the aqueous cleavage of the In-O bond of In(OH)2(H2O)-OZn(OH)(H2O)2 (a cluster model of an oxide of In, Ga, Zn or Sn, such as IGZO or ITO) by HCl, 3 further explicit waters, etchant at 1 mol/L, its parts already together, a path on which the metal first binds the new group / PBE0-D3(BJ)/SMD//B3LYP-D4 (remark: this method missed its lab check; the change with temperature is unreliable; the metal has fewer neighbors than in many solids, so may react far more easily than its film; the metal may hold too few waters; ωB97M-V's barriers on metals are below measured ones; forms with a further bridge, which can be much lower, were left out) / log10 of the Eyring rate per bond in s⁻¹ (80 °C, 1 mol/L of preassociated etchant): 7.5
acid hydrolysis of the Si-O bond of Si(CH2CH2CF3)(OH)2-OSiH3 by H3O⁺ in water (cluster model of a low-k film or silane monolayer), 3 additional explicit H₂O, etchant at 1 mol L⁻¹, associative reaction path / PBE0-D3(BJ)/SMD//B3LYP-D4 (remark: this method missed its lab check; the change with temperature is unreliable; probably too high, as the hydronium must stay beside the bond) / log10 of the Eyring rate per bond in s⁻¹ (80 °C, 1 mol/L of etchant): -3.2 / log10 of the Eyring rate per bond in s⁻¹ (160 °C, 1 mol/L of etchant): -2.4
the aqueous oxidation of the Si-H bond of Si(OH)3-H by H2O2 with HF, 3 further explicit waters, etchant at 1 mol/L, its parts already together, multistep oxidation / DLPNO-CCSD(T)/CBS//B3LYP-D4 plus ωB97M-V/SMD solvation (remark: this method missed its lab check; the change with temperature is unreliable) / log10 of the Eyring rate per bond in s⁻¹ (80 °C, 1 mol/L of preassociated etchant): -6.1
aqueous oxidation of the Si-Sb bond of Si(OH)3-SbH2 (a cluster model of antimony-doped silicon) by peracetic acid, 3 additional explicit water molecules, 1 M etchant, single-step oxidation / LC-ωPBE-D3(BJ)/SMD//B3LYP-D4 (remark: this method missed its lab check; the change with temperature is unreliable) / log10 of the Eyring rate per bond in s⁻¹ (80 °C, 1 mol/L of etchant): -0.3
aqueous cleavage of the Sn-O bond of Sn(OH)3-OZn(OH)(H2O)2 (a cluster model of an oxide of In, Ga, Zn or Sn, such as IGZO or ITO) by H2O2 (keeping its O-O bond), 3 additional explicit H₂O, etchant at 1 mol L⁻¹, path starting with binding of the new group at the metal center / r²SCAN-D4/SMD//B3LYP-D4 (remark: this method missed its lab check; the change with temperature is unreliable; the metal has fewer neighbors than in many solids, so may react far more easily than its film; the metal may hold too few waters; ωB97M-V's barriers on metals are below measured ones; forms with a further bridge, which can be much lower, were left out) / log10 of the Eyring rate per bond in s⁻¹ (80 °C, 1 mol/L of etchant): 5.6
the aqueous cleavage of the Ge-Se bond of GeH2(OH)-SeGeH3 (a cluster model of GeSe) by acid hydrolysis with H3O⁺, 3 further explicit waters, etchant at 1 mol/L, associative path / PBE0-D3(BJ)/SMD//B3LYP-D4 (remark: this method missed its lab check; the change with temperature is unreliable; probably too high, as the hydronium must stay beside the bond) / log10 of the Eyring rate per bond in s⁻¹ (80 °C, 1 mol/L of etchant): -3.7 / log10 of the Eyring rate per bond in s⁻¹ (160 °C, 1 mol/L of etchant): -2.4
aqueous cleavage of the Si-O bond of Si-OH at a corner of the cube Si8O12, whose other corners bear H (a cluster model of SiO2) by F⁻, 3 additional explicit H₂O, etchant at 1 mol L⁻¹, associative reaction path / PBE0-D3(BJ)/SMD//B3LYP-D4 (remark: this method missed its lab check; the change with temperature is unreliable) / log10 of the Eyring rate per bond in s⁻¹ (80 °C, 1 mol/L of etchant): -5.5
aqueous Ge-Ge bond oxidation with H2O2 as the oxidant in the GeH(GeH3)(SiH3)-GeH3 cluster used to model SiGe, 3 additional explicit water molecules, 1 M etchant, single-step oxidation / LC-ωPBE-D3(BJ)/SMD//B3LYP-D4 (remark: this method missed its lab check; the change with temperature is unreliable; ωB97M-V's barriers for Ge and SiGe are far above those from measured etch rates) / log10 of the Eyring rate per bond in s⁻¹ (80 °C, 1 mol/L of etchant): -17.9
Mo-O bond breaking by F⁻(aq) in MoO3 modeled as a MoO2(OH)-OMoO2OH cluster, 4 additional explicit H₂O, etchant at 1 mol L⁻¹, path starting with binding of the new group at the metal center / ωB97M-V/C-PCM//B3LYP-D4 (remark: this method missed its lab check; the change with temperature is unreliable; the metal has fewer neighbors than in many solids, so may react far more easily than its film; the metal may hold too few waters; ωB97M-V's barriers on metals are below measured ones; forms with a further bridge, which can be much lower, were left out) / log10 of the Eyring rate per bond in s⁻¹ (80 °C, 1 mol/L of etchant): 5.6
aqueous-phase H2O2 oxidation of the Si(SiH3)(OH)2-SiH3 cluster model of Si at its Si-Si bond, 4 more waters included explicitly, 1 mol dm⁻³ etchant, oxidation proceeds stepwise / r²SCAN-D4/SMD//B3LYP-D4 (remark: this method missed its lab check; the change with temperature is unreliable) / log10 of the Eyring rate per bond in s⁻¹ (80 °C, 1 mol/L of etchant): 2.5
Si–Si bond scission by HF2⁻ in water for the silicon model cluster SiH(SiH3)2–SiH3, A-type (associative) path, +1 explicit H2O, 1 M etchant / LC-ωPBE-D3(BJ)/SMD//B3LYP-D4 (remark: this method missed its lab check; the change with temperature is unreliable; rough, as its top isn't a saddle; with so few waters the barrier may be far off) / log10 of the Eyring rate per bond in s⁻¹ (80 °C, 1 mol/L of etchant): -9.1
reaction in water in which HF, acting with H3PO4, cleaves the Si–O bond of a Si(OSiH3)(OH)F-OSiH3 cluster used to model SiO2, 1 M pre-complexed etchant, +3 explicit H2O, associative route / r²SCAN-D4/SMD//B3LYP-D4 (remark: this method missed its lab check; the change with temperature is unreliable) / log10 of the Eyring rate per bond in s⁻¹ (80 °C, 1 mol/L of preassociated etchant): 6.1 / log10 of the Eyring rate per bond in s⁻¹ (160 °C, 1 mol/L of preassociated etchant): 5.5